Computed values

Within PBEsol, Ni3Cu7 (C2/m) is found to have a D(E) averaged from about 0.2 eV below to about 0.2 eV above E_F of 0.622 states/eV per atom, a Hill-averaged shear modulus G_H of 67.67 GPa, a Hill Young's modulus E_H of 181.2 GPa, a ν_VRH of 0.339, a longitudinal sound speed in the polycrystalline material of 5.437 km/s and a shear sound speed (polycrystalline) of 2.683 km/s. A neutral F vacancy defect (7-fold site) in SrAg6F8 (R-3) (30-atom cell, from the pure elements) was studied in r2SCAN (remark: doubtful: it includes the strain energy of another functional's geometry), where its E_f equals 2.68 eV. Within HSE06, S at the Se position (next to 3 In and 1 Mg) in MgMnIn4Se8 (R3m) (1 in 16) (remark: not the ground state) is found to have a total magnetic moment per cell of 9.999 μ_B and a maximum atom-resolved spin moment of 4.583 μ_B. A (100) slab of In2AlN3 (I-4m2) (10.1 Å film) was studied in PET-MAD-S 1.6 (machine-learned potential), where its surface formation energy equals 1.70 J/m². Within vdW-DF-C09, Zn at the As position in KNa2AsI6 (R3) (1 in 4) is found to have a total magnetic moment per cell of 1 μ_B and a maximum atom-resolved spin moment of 0.122 μ_B. MoCuAl4 (P4/mmm) was studied in vdW-DF3-opt1, where its D(E) averaged from about 0.2 eV below to about 0.2 eV above E_F equals 0.463 states/eV per atom. Sr4MgZnSbAs3 (Cm) was studied in MACE-MPA-0+D3(BJ) (machine-learned potential), where its average volume per atom equals 28.2 Å³/atom. Within LDA, the (110) surface of RuIr (I41/amd) (9.4 Å film) is found to have an E_vac − E_F of 4.85 eV.